Computed values

PET-OMat-S+D3(BJ) (machine-learned potential) run on In8P3As5 in #6, biaxial ε∥ = +2%, (001) plane finished: mean atomic volume = 28.2 Å^3/atom
r²SCAN+D3(BJ) run on Ga5PSb4 in Imm2 (remark: doubtful: it includes the strain energy of another functional's geometry) finished: E_form = -0.23 eV per atom
r²SCAN+rVV10 run on Mo3WSeTe7 in #156, biaxial ε∥ = -1.5%, (0001) plane finished: relative change in the (0001) interplanar spacing = 0.773 %
PBE+D3(BJ) run on Sn5S3Se7 in #8, biaxial ε∥ = +0.8%, (010) plane finished: lattice parameter along the a axis = 13.70 angstrom, unit-cell edge length b = 3.778 angstrom, unit cell dimension c = 14.57 angstrom, mass density = 5.488 g/cc, average nearest-neighbor distance ⟨dNN⟩ = 2.669 angstrom, shortest Sn–X distance (X in the first shell) = 2.604 angstrom